* amorphous indium gallium oxide with an atomic In:Ga ratio of 2:1, Ga atom (with a share of the trapped electrons; neighbours O at 1.86, 1.91 and 1.98 Å; nearest metal In at 2.62 Å; 2.75 Å from the defect) at an O vacancy holding one H (charge -1; as H on metal; the missing O was bonded to 2 In and 1 Ga; nearest metals In at 1.9 Å, In at 2.0 Å, Ga at 2.8 Å, In at 3.4 Å and In at 3.4 Å): LAK ΔSCF on r2SCAN geometries (remark: not checked against measurements; a learned potential made the glass; it may ionize in a larger cell; metals trap two of the electrons, and in HSE06 such forms are almost never as stable as charge +1; includes a lasting rearrangement of the glass; without the cell's charged background, about 0.2 eV higher per unit of positive charge) core-level Ga 2p binding-energy shift (relative to its element's mean in the defect-free film) -0.75 eV